- amorphous HfO2 with 6.7 OH per nm², reaction OctPO3H2* → OctPO3H2 at a full inhibitor layer of octylphosphonic acid (bound by OctPO3H2 + OH* → PC8H17O3* + H* + H2O; 5.0 per nm²), 1.19 nm² cell: optB88-vdW//r2SCAN+rVV10 (remark: r2SCAN+rVV10 missed its lab check on layers' densities and losses; from a constrained structure, not a true saddle; one patch of a glass that a learned potential made) activation barrier 0.29 eV
- pristine TiN(100), MoCl5 adsorbed on a full inhibitor layer of ethanethiol (bound by EtSH → C2H5S* + ½ H2; 5.0 per nm²), less one molecule per cell,, 1.78 nm² slab cell, gas phase at 10 Pa: transition-state theory on r2SCAN+rVV10 (remark: not checked against measurements; with estimated vibrations) log10 of the equilibrium fractional coverage by the intact molecule, ignoring reactions (400 °C) 0.0
- bare Ru(0001) slab, reaction Hf(NMe2)4 → Hf(NMe2)3* + NMe2* (Hf(NMe2)4 = tetrakis(dimethylamido)hafnium) at a full inhibitor layer of phenol (bound by phenol → C6H5O* + ½ H2; 2.5 per nm²), 1.57 nm² slab cell, gas phase at 10 Pa: transition-state theory on rev-vdW-DF2//r2SCAN+rVV10 (remark: not checked against measurements; from a constrained structure, not a true saddle; the inhibitors move aside, over an unknown barrier; with estimated vibrations) log10 of the rate constant of the reaction from the adsorbed state in s⁻¹ (250 °C) -8.5
- amorphous SiO2 with 4.1 OH per nm², reaction O-[C5H10F3Si]* + MoO2Cl2 → O-MoOCl2(O[C5H10F3Si])* at a full inhibitor layer of (dimethylamino)dimethyl(3,3,3-trifluoropropyl)silane (bound by SiMe2(C2H4CF3)(NMe2) + H* → SiC5H10F3* + C2H7N; 2.1 per nm²), less one molecule per cell,, 1.45 nm² cell: r2SCAN+rVV10 (remark: one patch of a glass that a learned potential made; the slab has a lower form) reacting Si-O distance at the transition state (shorter of two) 1.88 Å, reacting Si-O distance at the transition state (longer of two) 2.05 Å, reacting Mo-O distance at the transition state 2.38 Å